Computed values

DFT-PBEsol run on Au2MnGeS4 [I-4] finished: calculated band gap = 0.18 eV
rVV10 run on As2SSe2 [#166], (0001)-plane biaxial strain: -3% finished: calculated band gap = 0.52 eV; vs expt.: unstrained As2SSe2 (amorphous): optical gap 1.62 eV (298 K, photon energy where absorption coefficient is about 8 cm-1, optical transmission)
HSE12s+SOC run on Ti2Se [P4/nmm] finished: calculated band gap = 0.00 eV
DFT-HSE06 run on Ba4Zn4SiGePb2 [Imm2] finished: calculated band gap = 0.00 eV
DFT-PBEsol run on ordered Mg0.5Zn0.5Sr [#225], using the MgLa2Zn cell parameters finished: calculated band gap = 0.00 eV
DFT-HSE06 run on MgAl2SnO6 [#146], (0001)-plane biaxial strain: +1% finished: calculated band gap = 5.00 eV
MS-B86bl run on Sr2SiSe5 [#8], using the Ba2SiSe5 cell parameters finished: calculated band gap = 1.75 eV
DD-r2SCANH run on WMoS3Se [#160] finished: calculated band gap = 1.41 eV
AM05 run on Mg2AgGaTe4 [I-42m], +3% uniaxial strain along [001] finished: calculated band gap = 1.20 eV
r2SCAN0 run on ordered Mg0.5Zn0.5O [#156], (0001)-plane biaxial strain: -2% finished: calculated band gap = 4.36 eV; vs expt.: Mg0.5Zn0.5O (alloy): band gap 4.5 eV (film, metastable solid solution)
DFT-PBEsol run on CaAgZnAl2 [#44] finished: calculated band gap = 0.00 eV
r2SCANh+SOC run on K2PbSTe [#11] finished: calculated band gap = 1.60 eV